1. SnCu5 (C2): DFT-r2SCAN lowest q = 0 optical phonon frequency ν_opt (minus sign if imaginary) 78.53 cm^-1
2. Zn2NaKAs2 (P-3m1): DFT-HSE06 theoretical lowest direct bandgap 1.284 eV
3. ZrZnAl2 (P4/mmm), on the lattice of ZrAuAl2: DFT-PBEsol N(E) within ~0.2 eV of E_F 0.257 states/eV per atom
4. TlLaSe2 (R-3m): SevenNet-l3i5 (machine-learned potential) Hill-averaged shear modulus G_H 15.92 GPa, E_VRH 41.44 GPa, second-order elastic constant C11 62.02 GPa, second-order elastic constant C12 23.40 GPa, second-order elastic constant C13 24.18 GPa, second-order elastic constant C33 47.56 GPa